Calculated properties

When a C atom (in C5HF6O2, which has no bond to the surface; bonded to O and 2 C; one of 2 alike) of reacted hexafluoroacetylacetone (enol) (split into C5HF6O2 (with no bond to the surface) and H (on N)) on β-Si3N4(0001) with 6.0 NH2 and 6.0 NH per nm² (coverage 0.67 per nm²) is calculated with r²SCAN ΔSCF on r²SCAN+rVV10 geometries (remark: its lab check passed, but had no case like this; other products may be lower; less sure, as electrons probably drifted into a level that the hole pulls down), the BE(C 1s) relative to E_vac of the surface prior to adsorption (single-line experimental calibration) is 291.01 eV. When an anatase cell of 8 TiO2 units in which tungsten replaces 1 of the titanium atoms and nitrogen replaces 2 of the oxygen atoms (most stable arrangement identified, cell fully relaxed at 0 GPa) is calculated with r²SCAN+rVV10 (remark: this method missed its lab check; these methods wrongly put other TiO2 phases below rutile), the total energy referenced to the rutile polymorph is -18.2 meV per formula unit. When a free-standing (112) slab of tetragonal (P42/nmc) Hf0.5Zr0.5O2 with 8 cation layers (indexed on a 3.6 × 3.6 × 5.2 Å cell, Hf and Zr in alternate planes, with 1 × (3 O replaced by 2 N) on each face per 37 Å² cell) is calculated with LDA on r²SCAN+rVV10 geometries (remark: not checked against measurements; it may have no barrier to the lower form; only metastable), the surface energy γ (mean of both faces, relative to the crystal and free NH3 and H2O at 0 K) is 3.73 J/m^2, the E_form referenced to monoclinic P21/c bulk and free molecular NH3 and H2O at 0 K is 1151.6 meV per cation and the vacuum-level difference ΔE_vac between the two sides (absolute value) is 0.07 eV. When the point defect Fe_{Si} in 4H-silicon carbide (No. 186) (4H structure, h site of the Si sublattice, 1 × 10^20 charge-neutral defects per cm³) is calculated with HSE06 (partly with r²SCAN force constants) + T-matrix and Boltzmann transport (remark: the same calculation in r2SCAN missed its lab check; from a small supercell, whose images affect the defect strongly), the lattice thermal conductivity perpendicular to the c axis at 300 K is 282 W/(m·K) and the κL ∥ c at 300 K is 247 W/(m·K). We ran HSE06 on the oxygen vacancy near the interface of a HfO2/SiO2 bilayer on (001)-oriented Si0.75Ge0.25 strained to the lattice parameter of Si (0.3 Å into the Si0.75Ge0.25 from interface 1, the upper (001) face of Si0.75Ge0.25 against SiO2, total charge 0, reaction: among the atoms of Si-Si + HCl, a step that breaks Si-Si and O-H and forms Si-H and Si-H) (remark: one path at one site in one model; a more direct path may be much lower; not checked against measurements) and found that its forward reaction barrier is 1.95 eV. We ran HSE06 on r²SCAN+rVV10 geometries on wurtzite AlN with In on 16.7% of the cation sites ((0001) film at +2% biaxial strain, one quasi-random Al40In8N48 cell, lowest unconstrained path found for polarization reversal in 48 formula units) and found that its calculated band-gap energy (at the transition state) is 3.74 eV. When gaseous CHI2 (name: diiodomethyl radical) is calculated with r²SCAN-D4//ωB97X-D3(BJ) (remark: not checked against measurements), the vertical ionisation energy (VIE) is 7.79 eV, the EA_vert is 0.72 eV, the adiabatic electron affinity is 1.79 eV and the vertical detachment energy of the anion is 2.55 eV. We ran r²SCAN on a Ga atom (bonded to 4 O; 3.93 Å from the defect) (the lower in shift of 2 such) at an O vacancy holding one H (charge +1; as H on metal; the missing O was bonded to 3 In and 1 Ga; nearest metals Ga at 2.1 Å, In at 2.2 Å, In at 2.3 Å, In at 2.6 Å and Zn at 3.6 Å) in amorphous In-Ga-Zn oxide (In:Ga:Zn = 3:2:1) (remark: not checked against measurements; a learned potential made the glass; without the cell's charged background, about 0.2 eV higher per unit of positive charge; with the core hole its sign may differ) and found that its Ga 1s BE shift (initial state only) vs. mean Ga BE of the defect-free film is -0.08 eV and its initial-state ΔBE(Ga 1s) vs. the same atom without the defect is -0.05 eV. When the point defect C_{i} in monoclinic hafnia (defect charge +3, electron spin 1/2, point symmetry ~C1) is calculated with r²SCAN on HSE06 geometries (remark: this charge is never the stable one), the total spin population on the C atoms is 0.60 electrons, the total spin population on the Hf atoms is 0.04 electrons and the total spin population on the O atoms is 0.36 electrons. When a lone titanium (Ti) atom on free-standing monolayer h-BN with a six-atom vacancy cluster forming one ring is calculated with rev-vdW-DF2 on r²SCAN+rVV10 geometries (remark: the same calculation in r2SCAN+rVV10 missed its lab check), the E_sheet + E_free atom − E_sheet+atom at the most stable site is 6.86 eV and the energy at the most stable site relative to an adatom on the pristine sheet is -5.95 eV. We ran dielectric-dependent range-separated hybrid r²SCAN on substitutional defect Mn_Mo in an unsupported 2H-MoSe2 sheet one monolayer thick (remark: the defect holds the carrier little better than the perfect sheet does; such values missed their lab check) and found that its (1-/2-) double acceptor level above the valence band is 2.49 eV, its (1-/2-) double acceptor level below the conduction band is -0.06 eV and its ε(-1/-2) vs. vacuum is -3.49 eV. When the aqueous reaction SiF3-N(SiH3)2 + HF + H3PO4 (Si–N cleavage, silicon nitride cluster model) (explicit solvation by 3 extra waters, 1 molar etchant in preassociated form, associative channel) is calculated with r²SCAN-D4/SMD//B3LYP-D4 (remark: this method missed its lab check), the relative Gibbs energy of intermediate 3 (adduct, 25 °C, separated reactants = 0) is -23.8 kJ mol⁻¹, the ΔG_TS4 relative to the sum of the isolated reactants (Si-N scission, T = 25 °C) is -13.4 kJ mol⁻¹ and the relative Gibbs energy of the post-reaction complex (25 °C, separated reactants as zero) is -37.5 kJ mol⁻¹. When F interstitial defect in amorphous InGaZnO4, cooling rate = 270 K/ps (fluoride site at q = -1, F–Ga bond lengths 1.97 and 2.03 Å, Fermi level at the CBM, referenced to ½F2) is calculated with HSE06 (remark: a learned potential made the glass; not checked against measurements; one site in one model), the ΔEf (charge -1) is -3.47 eV. We ran r²SCAN+rVV10 on vacant O site near the boundary between non-crystalline HfO2 and non-crystalline Al2O3 (0.1 Å into the amorphous Al2O3 from interface 1, total charge 0, reaction: the O vacancy + H2 → 2 H on its cations) (remark: one path at one site in one model; not checked against measurements) and found that its EIS − E(site⁰) − E(H2, gas) is -0.38 eV and its ΔEFS vs. neutral site + H2(g) is -1.55 eV. When the second transition state in the aqueous cleavage of the Si-O bond of SiF2-O in the ring SiF2O(SiH2O) (a cluster model of strained SiO2) by acid hydrolysis with H3O⁺ (3 further explicit waters, etchant at 1 mol/L, associative path; at this point: Si-O breaks and 2 H transfers) is calculated with B3LYP-D4/C-PCM, the interatomic distance r(Si-O) for the bond to the departing group is 1.857 Å and the imaginary frequency (absolute value) is 236 cm-1. When the reaction B2H6 → B2H5* + H* (opening one of the surface's Si-Si bonds) on Si(100)-(2×1):H with one H per dimer atom (in-plane cell area 1.18 nm², pressure of the gas 10 Pa) is calculated with transition-state theory on r²SCAN+rVV10 (remark: this method missed its lab check on sticking probabilities; a lower path may exist; with estimated vibrations), the log10 of the net turnover frequency in s⁻¹ at 150 °C, neglecting competing reactions is -30.7, the log10 of the net turnover frequency in s⁻¹ at 250 °C, neglecting competing reactions is -24.4, the log10 of the net turnover frequency in s⁻¹ at 350 °C, neglecting competing reactions is -20.0 and the log10 of the net turnover frequency in s⁻¹ at 450 °C, neglecting competing reactions is -16.9.